crystal & symmetry & case & functional & remark & result \\
\hline
cubic boron monoarsenide & F$\bar{4}$3m, cubic & point defect $\mathrm{Cl_{As}}$ & DD-RSH-CAM & - & 0–0 transition energy for electron capture starting from charge state +1 0.99 eV; Franck–Condon relaxation energy on electron trapping by the +1 charge state 0.08 eV; mean phonon energy ħω for electron capture at q = +1 52 meV; Huang–Rhys factor (lower bound) for electron capture in the +1 charge state 1.6; classical activation energy for non-radiative electron capture by a centre of charge +1 2.44 eV; peak photon energy emitted if electron capture by the +1 charge state is radiative 0.91 eV \\
HfZrO4 & Cmmm & Gd on Zr's site & r2SCAN with HSE06 band edges + a polaron self-interaction correction & this method missed its lab check on levels & 0–0 transition energy for electron capture starting from charge state 0 4.76 eV; Franck–Condon relaxation energy on electron trapping by the 0 charge state 1.22 eV; mean phonon energy ħω for electron capture at q = 0 49 meV; Huang–Rhys factor (lower bound) for electron capture in the 0 charge state 24.7; classical activation energy for non-radiative electron capture by a centre of charge 0 2.55 eV; luminescence band width at 300 K for capture of an electron by the defect with charge 0 0.67 eV \\